Computed values

Within LDA+U, Gd6Ga2CO (Fm-3m) is found to have a net magnetic moment of 4.3 μB/atom.
Within LDA (VWN), Nb5Cr (Cmmm) (-3.6% biaxial strain in the (010) plane) (remark: doubtful: the average over energy may be far from the value at the Fermi level itself, and can even change the other way) is found to have a density of states within about 0.2 eV of the Fermi level of 1.254 states/eV per atom.